First-principles data

HISS predicts that MgSiO3 ilmenite has a calculated max. energy gap near EF of 9.490 eV and a calculated energy of the lowest unoccupied state relative to the highest occupied state of 9.490 eV. Measurements on MgSiO3 (enstatite, Pbca) find a band gap of 8.8 eV (300 K, normal-incidence specular reflectance).

r2SCAN+SOC predicts that V2Ir3Al (space group P4/mmm) has a density of states within about 0.2 eV of the Fermi energy of 0.764 states/eV per atom.

DFT-r2SCAN gives gold on the cadmium site in triclinic CdGe2O5 (space group P-1) (substitution level 1/4) a substitution energy E_sub of 4.06 eV.

DD-RSH-CAM gives NiC2O4 (space group P21/c) (remark: not the ground state) a max. atomic spin moment ms of 1.847 μB.

PBEsol+DMFT gives W substituting for Sc in ScRhZn4 (space group F-43m) (1 in 4) a max. long-lived d moment (PM state) of 0.058 μB and a highest instantaneous on-site magnetic moment of the d electrons of 1.119 μB.

DFT-r2SCAN predicts that monoclinic Sr2Ag2Ga (space group C2/c) has a minimum nearest-neighbour distance of 2.782 Å.

DFT-r2SCAN gives cadmium on the lithium site in α-Li2O (x_Cd = 6.25%) a total spin magnetic moment of the cell of 0.969 μB and a max. atomic spin moment ms of 0.099 μB.

HISS gives trigonal Nb4Pt4S15Br (space group P3m1) a density of states within about 0.4 eV of the Fermi energy of 0.240 states/eV per atom.

DFT-HSE06 gives lead on the germanium site in stannite Cu2HgGeS4 (space group I-42m) (substitution level 1/4) a calculated max. energy gap near EF of 0.661 eV and a calculated energy of the lowest unoccupied state relative to the highest occupied state of 0.661 eV. As measured, undoped Cu2HgGeS4 (high-temperature orthorhombic, Pmn21) has a band gap of 1.6 eV.

DFT-HSE06 predicts that the (100) face of tetragonal HfTaC2 (space group P4/nmm) (4.8 Å thick) (remark: doubtful: it includes the strain energy of another functional's geometry) has a surface energy γ of 3.89 J/m2.

DFT-PBEsol gives monoclinic Pd12SnBiAs2 (space group P2/m) a density of states within about 0.4 eV of the Fermi energy of 0.582 states/eV per atom.

DFT-PBEsol gives a neutral Se vacancy (site 1 of 2) in HgZn2SeTe2 (space group P1) (24-atom cell, from the pure elements) an E_form of 1.99 eV.